{"compound": "ZnZr4GeC2", "space_group": "P-6m2, hexagonal", "system": "+2.4% uniaxial strain along [11-20], other dimensions held", "method": "SevenNet-0 (machine-learned potential)", "ΔE vs. the undeformed cell [meV atom⁻¹]": 5.389, "uniaxial stress σ (positive in tension) [GPa]": 4.150}
{"compound": "Sn2ZnCdCu4S8", "space_group": "P-42m, tetragonal", "system": "+0.5% biaxial strain in the (001) plane", "method": "PBEsol", "volume [Å³ per atom]": 20.2}
{"compound": "SnPbSr2O6", "space_group": "C2/m, monoclinic", "system": "+4.5% biaxial strain in the (001) plane, other dimensions held", "method": "PBE", "calculated band-gap energy [eV]": 0.51}
{"compound": "Pb2BiTaO6", "space_group": "Pmm2", "method": "rev-vdW-DF2", "E_f [eV/atom]": -1.85}